DFT results

[RPBE] Ni2Al3 (P-3m1), N at a vacancy of Ni near Ni on Al's site, replacing one 1a Al atom (remark: not checked against measurements): formation energy relative to that of off-center N on Al's site, at the 1a Al site = -0.81 eV